The recoil ejection of SiCl from the surface of Si(111):Cl (1 Cl on each outermost Si) (kick 50° from the outward normal at a random open azimuth to the group SiCl as a whole, which has 3 Si-Si bonds to the surface and whose Si lies 2.06 Å below the highest atom, 1.15 nm² cell at 0 K, one trajectory after a recoil of 8.811 eV) was studied in r2SCAN molecular dynamics, where its maximum attractive force on the departing SiCl equals 2.62 eV/Å, its vertical displacement of SiCl at maximum force equals 0.760 angstrom, its polar ejection angle θ of SiCl at the moment of escape equals 42 deg, its E_trans,∥(SiCl) on clearing the surface equals 0.47 eV, its kinetic energy of SiCl in its center-of-mass frame as it clears the surface equals 0.24 eV and its kinetic energy of the substrate when the SiCl group clears the surface equals 0.56 eV.